At the r²SCAN level, Pd2P2O7 (palladium pyrophosphate) in C2/c shows an average Bader volume per Pd atom of 17.3 Å³, an average Bader volume per P atom of 2.8 Å³ and an average Bader volume per O atom of 14.2 Å³.
At the r²SCAN level, Ba4Mg3Ga2 in C2/m shows an average Bader volume per Ba atom of 37.8 Å³, an average Bader volume per Mg atom of 27.6 Å³ and an average Bader volume per Ga atom of 46.8 Å³.
According to r²SCAN, Pd14AgSe in Amm2 has an average Bader volume per Pd atom of 15.3 Å³, an average Bader volume per Ag atom of 14.7 Å³ and an average Bader volume per Se atom of 16.2 Å³.
At the r2SCAN+U level, NiVSbO6 in P-31c shows an average Bader volume per Ni atom of 9.4 Å³, an average Bader volume per V atom of 6.1 Å³, an average Bader volume per Sb atom of 8.8 Å³ and an average Bader volume per O atom of 11.9 Å³.
At the r2SCAN+rVV10 level, CuMnTe2 in P-4m2 shows an average Bader volume per Cu atom of 16.5 Å³, an average Bader volume per Mn atom of 16.5 Å³ and an average Bader volume per Te atom of 38.0 Å³.
According to r²SCAN, Ni12Cu2Si7 in P-6 has an average Bader volume per Ni atom of 10.9 Å³, an average Bader volume per Cu atom of 11.2 Å³ and an average Bader volume per Si atom of 10.9 Å³.
At the r²SCAN level, La4NSeS2 in P2/m shows an average Bader volume per La atom of 22.5 Å³, an average Bader volume per N atom of 19.0 Å³, an average Bader volume per Se atom of 30.2 Å³ and an average Bader volume per S atom of 28.8 Å³.
According to r2SCAN+U, Ag2MgFeF7 in Imma has an average Bader volume per Ag atom of 19.5 Å³, an average Bader volume per Mg atom of 4.4 Å³, an average Bader volume per Fe atom of 7.2 Å³ and an average Bader volume per F atom of 13.5 Å³.
At the r²SCAN level, TaVGeC in P63mc shows an average Bader volume per Ta atom of 12.8 Å³, an average Bader volume per V atom of 9.1 Å³, an average Bader volume per Ge atom of 18.9 Å³ and an average Bader volume per C atom of 11.2 Å³.
According to r²SCAN, LaB6 (lanthanum hexaboride) in Pm-3m has an average Bader volume per La atom of 19.7 Å³ and an average Bader volume per B atom of 8.7 Å³.
At the r2SCAN+U+rVV10 level, Tl2AgMoCl6 in R-3m shows an average Bader volume per Tl atom of 33.1 Å³, an average Bader volume per Ag atom of 18.0 Å³, an average Bader volume per Mo atom of 13.6 Å³ and an average Bader volume per Cl atom of 28.2 Å³.
According to r²SCAN, La2Rh3Au4 in Fmmm has an average Bader volume per La atom of 19.5 Å³, an average Bader volume per Rh atom of 17.1 Å³ and an average Bader volume per Au atom of 21.5 Å³.